Computed values

| Crystal | Symmetry | Method | Average volume per atom [Å³ per atom] |
|---|---|---|---|
| Hf2SnSe6 | C2/m | rev-vdW-DF2 | 26.2 |
| Cl<sub>6</sub>InY | C2/c, #15 | vdW-DF-cx | 28.2 |